First-principles data

Formula & Space group & System & Method & Remark & Result \\
\hline
BSi$_{2}$As & I$\bar{4}$2d, No. 122 & - & TASK & - & mean electron mass 0.28 m_e \\
Ga$_{4}$AlP$_{4}$Sb & Imm2, No. 44 & - & LDA & - & calculated band gap 0.56 eV \\
ScTi$_{2}$InC & P4/mmm, No. 123 & - & SOGGA & without LO-TO splitting & top optical phonon 641 cm-1 \\
Mo$_{3}$Sn & P4/mmm, No. 123 & on the lattice of Ta3Sn & N12 & - & density of states within about 0.2 eV of the Fermi level 1.206 states/eV per atom; mean Fermi velocity 3.097 10⁵ m/s \\